a-SiO2 (1.4 free OH nm⁻²), etch step (*O)3Si(OH) + HF(g) + H2O(g) → (*O)2SiF(OH) + *OH + H2O(g) (HF breaking the Si-O back bond, with H2O as the proton's relay), initial d(Si-O) = 1.62, 1.63, 1.65, 1.66 Å at the reacting Si, 1.66 Å bond broken, cell area 1.45 nm² | r2SCAN+rVV10 (remark: one patch of a glass that a learned potential made; one site of one small amorphous model; other bonds change too; the surface is metastable, as it has a lower form) | r(Si–F) (newly formed bond, product) 1.59 angstrom | r(O–H) (newly formed bond, product) 0.96 angstrom
Si(111), with one H on each top Si atom, etch step (*Si)3SiH + HF(g) + NH3(g) → (*Si)3SiF + H2(g) + NH3(g) (HF replacing H, with NH3 as the proton's relay), 1.15 nm² cell | r2SCAN+rVV10 | length of the Si–F bond formed in the reaction, in the product geometry 1.62 angstrom